- Na₂PuBr₆ (Pnnm, no. 58): r2SCAN+rVV10 magnetization 0.16 T